Formula & Space group & Case & Theory & Surface energy σ [J m⁻²] \\
\hline
B$_5$P$_2$AsSb$_2$(010) & Imm2 & 3.4 Å film & DFT (r2SCAN) & 0.8 \\